Simulation summary

crystal & functional & remark & top zone-centre optical mode [cm⁻¹] & measured \\
\hline
B2 thallium(I) chloride & vdW-DF3-opt2 & without LO-TO splitting & 59 & zone-centre TO phonon 63.7 cm⁻¹ (table mostly at 300 K) \\
1T-zirconium diselenide & revTPSS & without LO-TO splitting & 249 & - \\